Computed values

K2Zn(NH2)4 (space group P-1) was studied in r2SCAN meta-GGA, where its DOS effective mass m_d* of the conduction band equals 0.45 m0, its N_C (300 K) equals 7.5e+18 cm^-3, its ΔE to next CB equals 2.31 eV, its hole effective mass m_p* equals 2.0 m0, its density-of-states mass m_d* for holes equals 3.1 m0 and its effective density of states for holes at T = 300 K equals 1.3e+20 cm^-3.
Within r2SCAN meta-GGA, tetragonal Al4 Ga3 Ge1 Sr2 (space group P-4m2) is found to have a wavelength of the dip in reflectivity of 740 nm and a reflectance at the local minimum of the reflection spectrum of 53 %.
monoclinic Np1 Se4 Tl2 Y1 (space group P2/m) was studied in r²SCAN+rVV10, where its average QTAIM atomic volume of Tl equals 30.9 Å³, its average QTAIM atomic volume of Y equals 15.5 Å³, its average QTAIM atomic volume of Np equals 22.1 Å³ and its average QTAIM atomic volume of Se equals 33.8 Å³.
Within r²SCAN with spin–orbit coupling, rhombohedral At1 Ba2 P1 (space group R-3m) is found to have a VB spin splitting of 0.00 meV, a valence-band spin-splitting strength α_v of 0.00 eV Å, a conduction-band spin splitting of 0.00 meV and a spin-splitting strength α in the conduction band of 0.00 eV Å.